First-principles data

With DFT-PBEsol, we obtain for Au2O3Br (R-3m) (in the Au2O3Cl lattice) a nearest-neighbor distance averaged over all atoms of 2.186 Å and a mean distance between the bromine site and the 6 closest atoms of 2.935 Å.

With MACE-MPA-0+D3(BJ) (machine-learned potential), we obtain for Zn2SnGeO6 (R3) (uniaxial [0001] strain of -1.5%) a volume per atom of 10.5 Å³/atom.